When CuZnO2 in P3m1, no. 156 is calculated with PBEsol, the enthalpy of formation is -0.92 eV atom⁻¹.
We ran PBE on Ba2Ag2CS in P-6m2, no. 187 (remark: doubtful: it includes the strain energy of another functional's geometry) and found that its enthalpy of formation is -0.07 eV atom⁻¹.
When MoCSi in I4mm, no. 107 is calculated with WC (remark: doubtful: it includes the strain energy of another functional's geometry), the enthalpy of formation is 0.34 eV atom⁻¹.
When GeTe (R3m) is measured, the formation enthalpy is -0.173 eV/atom (298 K). We ran PET-OMat-S (machine-learned potential) on GeTe in F-43m, no. 216 (remark: doubtful: it includes the strain energy of another functional's geometry) and found that its enthalpy of formation is 0.16 eV atom⁻¹.
When AlPN2 in Pmma is calculated with PET-OMAD-S (machine-learned potential) (remark: doubtful: it includes the strain energy of another functional's geometry), the enthalpy of formation is -0.22 eV atom⁻¹.
When BaCaTi2O6 in Fm-3m, no. 225 is calculated with PBEsol, the enthalpy of formation is -3.22 eV atom⁻¹.
We ran PBE on SrCo2As2 in I4/mmm and found that its enthalpy of formation is -0.61 eV atom⁻¹.
We ran PBEsol on VNbCN in P3m1 and found that its enthalpy of formation is -0.75 eV atom⁻¹.
When Pd4VSi in Pmmn, no. 59 is calculated with r²SCAN (remark: not the ground state; doubtful: it includes the strain energy of another functional's geometry), the enthalpy of formation is -0.33 eV atom⁻¹.
When BaEu2Zr2Te7 in Cccm is calculated with PBE+U, the enthalpy of formation is -1.38 eV atom⁻¹.
We ran PBE+D3(BJ) on MgCuPBr in R3m, no. 160 and found that its enthalpy of formation is -0.59 eV atom⁻¹.
When RbNaPb2Cl6 in P4/mmm is calculated with LDA, the enthalpy of formation is -1.44 eV atom⁻¹.
When ordered Si0.5Sn0.5 in R-3m, no. 166 is calculated with PBEsol (remark: doubtful: it includes the strain energy of another functional's geometry), the enthalpy of formation is 0.23 eV atom⁻¹.
We ran LAK on NbTa2C3 in P-3m1, no. 164 (remark: doubtful: it includes the strain energy of another functional's geometry) and found that its enthalpy of formation is -0.66 eV atom⁻¹.
Experimentally, WO3 (monoclinic, P21/c) has a formation enthalpy of -842.7 kJ/mol (298 K). We ran PBEsol on α-WO3 in P4/nmm, no. 129 and found that its enthalpy of formation is -2.20 eV atom⁻¹.
We ran PBE on LaLuAl2O6 in R32, no. 155 and found that its enthalpy of formation is -3.21 eV atom⁻¹.